- V3C2(010) [Cmcm, orthorhombic], thickness t = 13.9 Å: r2SCAN meta-GGA average nearest-neighbor distance 1.980 Å, height difference between the highest and lowest nuclei in the film 13.00 Å, shortest interatomic distance d_min 1.914 Å
- RuFeP4 [P2/m, monoclinic]: N12 (remark: doubtful: it includes the strain energy of another functional's geometry) heat of formation -0.65 eV/atom